| Formula | Space group | Theory | Imaginary part of the dielectric constant due to interband transitions at 3 eV | Imaginary part of the dielectric constant due to interband transitions at 5 eV |
|---|---|---|---|---|
| ZnF3 | Pm-3m | r2SCAN | 0.13 | 0.03 |